Computed values

GaHo₃S₆ (space group Cmc2₁, no. 36)
functional: r2SCAN
remark: 4f moments left out
net magnetization: 0.00 Bohr magnetons per atom

LuOs2Ge (space group Fm-3m)
functional: r2SCAN
ρ: 16.44 g cm⁻³
formation energy with respect to competing phases: 525 meV/atom
crystal binding energy relative to isolated atoms: 6.06 eV atom⁻¹
DOS(E_F): 0.84 per eV per atom

PdMgRbF₅ (space group Imma, no. 74)
functional: r2SCAN+rVV10
net magnetization: 0.00 Bohr magnetons per atom

Rb3Lu(PO4)2 (space group P-3m1)
functional: r2SCAN
ρ: 4.63 g cm⁻³
formation energy with respect to competing phases: -39 meV/atom
crystal binding energy relative to isolated atoms: 5.36 eV atom⁻¹

Hf₂GaZn₂N₅ (space group R3m, no. 160)
functional: HSE06
computed minimum direct band gap: 3.50 eV

CaSrSi₂N₄ (space group P222₁, no. 17)
functional: r2SCAN
net magnetization: 0.00 Bohr magnetons per atom

Mg₂Lu₅Li₅O₁₂ (space group F222, no. 22)
functional: r2SCANh
net magnetization: 0.00 Bohr magnetons per atom

CoMnF8 (space group P-1)
functional: r2SCAN+U
incompressibility: 27 GPa
G: 16 GPa
E-modulus: 41 GPa